Computed values

1. amorphous InGaZnO4, O atom (bonded to 2 Ga and 1 Zn; 1.90 Å from the defect) at interstitial H (charge -1; as a hydroxyl; nearest metals Ga at 2.3 Å, Ga at 2.4 Å, Ga at 2.7 Å, Zn at 2.7 Å and Zn at 2.7 Å): LAK on r²SCAN geometries (remark: such values missed their lab check; a learned potential made the glass; the structure isn't a minimum in HSE06; it may ionize in a larger cell; metals trap two of the electrons, and in HSE06 such forms are almost never as stable as charge +1; includes a lasting rearrangement of the glass; the sign means little, as η is near 1) quadrupole coupling C_Q of ¹⁷O 4.74 MHz